In3AlO6 [R3], +2.4% equibiaxial strain in (0001) / MACE-MPA-0 (machine-learned potential) / strain-induced change in total energy: 14.32 meV/atom / mean in-plane stress (negative in compression): 7.852 GPa